- Ag₂ZnHgAs₂S₆ in P1, triclinic, in the Ag₂CdHgAs₂S₆ lattice: DFT-LDA electron effective mass 0.50 m₀
- ZrSi₃C₄ in P3m1, trigonal: GFN1-xTB (tight binding) electron effective mass 2.05 m₀
- ordered W₀.₅Mo₀.₅Te₂, 2D sheet, biaxially strained in plane by +2%: DFT (PBEsol) electron effective mass 0.37 m₀
- Li₂BaTa₂O₇ in I4/mmm, tetragonal, +0.75% uniaxial strain parallel to [110]: SCAN electron effective mass 0.45 m₀
- Ruddlesden-Popper Sr₂ZrO₄ in I4/mmm, tetragonal, under 4 GPa pressure: DFT (PBEsol) (remark: doubtful) electron effective mass 0.50 m₀
- KNaSbNbO6 in F-43m: mBJ electron effective mass 0.34 m₀
- CuMgHBr₂ in P2/m, monoclinic: PBE+U electron effective mass 0.47 m₀
- MgSiO3 in Cm: DFT (PBEsol) electron effective mass 0.38 m₀
- Hf₂SnSiO₈ in I-4m2, tetragonal, +3% (001) biaxial strain, out-of-plane dimension fixed: LAK electron effective mass 0.56 m₀
- Hf₂Sn₂S₇Se in Cm, monoclinic, +2% (001) biaxial strain, out-of-plane dimension fixed: DFT (PBEsol) (remark: doubtful: the gap is so narrow that the bands may be inverted) electron effective mass 0.51 m₀
- ordered Ge₀.₁₈₇₅Si₀.₈₁₂₅ in Cm, monoclinic, -1% uniaxial strain parallel to [100]: DFT (PBE) (remark: doubtful) electron effective mass 0.28 m₀
- MgZnSi₂N₄ in P2₁, monoclinic, (001) plane strained biaxially by +0.75%: DFT (PBEsol) electron effective mass 0.35 m₀
- GaB₃SbAs₃ in Ima2, orthorhombic: PBE+D3(BJ) (remark: doubtful: the gap is so narrow that the bands may be inverted) electron effective mass 0.29 m₀
- B1 silver chloride, (001) plane strained biaxially by +1%: DFT (PBE) electron effective mass 0.27 m₀; vs measured: unstrained AgCl (Fm-3m): electron mass 0.43 m_e (polaron)
- MgCd₂HgSe₄ in Pmm2, orthorhombic, -3% uniaxial strain parallel to [010]: DFT (PBE) electron effective mass 0.06 m₀
- Cd₂SnSiN₄ in Pc, monoclinic, sheared by +1.5% between the [010] and [001] axes: r2SCAN+rVV10 electron effective mass 0.15 m₀
- Mg2Cd4S3Se3 in P3m1, at 4 GPa: DFT (PBEsol) electron effective mass 0.14 m₀
- Y₂ScBN₄ in Cm, monoclinic: DFT-LDA electron effective mass 1.05 m₀
- B₄SbP₃ in P-43m, cubic, (110) plane strained biaxially by +3%: DFT (PBE) electron effective mass 0.33 m₀
- PbZnSeTe in R3m, rhombohedral: PW91 electron effective mass 0.22 m₀
- YInO3 in R32: r2SCAN+D3(BJ) electron effective mass 0.35 m₀
- Cs₂PbSnI₆ in P4/m, tetragonal, (001) plane strained biaxially by -2%: DFT (PBEsol) electron effective mass 0.13 m₀
- TaNb2VO10 in P-4, -3.6% biaxial strain in the (001) plane, other dimensions held: DFT (PBEsol) (remark: doubtful) electron effective mass 1.29 m₀
- Rb₂SbNbO₆ in Fm-3m, cubic: DFT-LDA electron effective mass 0.33 m₀
- CsAlSeTe in Fmmm, orthorhombic, +3% uniaxial strain parallel to [010]: DFT (PBE) electron effective mass 0.46 m₀
- InGaAlP₃ in P3m1, trigonal: LAK (remark: doubtful) electron effective mass 0.18 m₀
- Ba₂ScTaO₆ in Pmm2, orthorhombic, -3% (010) biaxial strain, out-of-plane dimension fixed: DFT (PBEsol) (remark: doubtful) electron effective mass 0.40 m₀
- ZrGeO₄ (zirconium germanate) in Cmmm, orthorhombic: DFT (PBE) electron effective mass 0.39 m₀
- HfZrSn₂O₈ in Cmm2, orthorhombic: DFT (PBE) electron effective mass 0.43 m₀
- marcasite-type RuAs2 in Pnnm: r2SCAN meta-GGA electron effective mass 0.77 m₀
- ordered Cd₀.₅Zn₀.₅S in P-4m2, tetragonal, +2% uniaxial deformation along [110], cell otherwise fixed: GLLB-SC electron effective mass 0.19 m₀
- ScAl₅N₆ in P3m1, trigonal: DFT (PBEsol) electron effective mass 1.01 m₀